DFT results

| Crystal | Space group | System | Method | Computed smallest direct gap [eV] |
|---|---|---|---|---|
| LiAgF2 | R-3m | under uniaxial strain of -1% in the [1-100] direction | PBE0@PBE | 5.657 |